Calculated properties

LAK on r2SCAN geometries run on a-InGaZnO4 model prepared by cooling at 3 K/ps, O atom (neighbours Ga at 1.81 Å (which has 3 O), Zn at 1.96 Å (4 O), In at 2.20 Å (5 O); 1.99 Å from the defect) at an O vacancy (charge +1; the missing O was bonded to 3 Ga; nearest metals Ga at 1.8 Å, Ga at 2.0 Å, Ga at 2.4 Å, Ga at 2.8 Å and Zn at 3.4 Å) (remark: a learned potential made the glass; this form is never the stable one in HSE06) finished: site-projected s spin magnetisation (PAW sphere) = 0.004 electrons, p-orbital spin population in the atom's PAW sphere = 0.078 electrons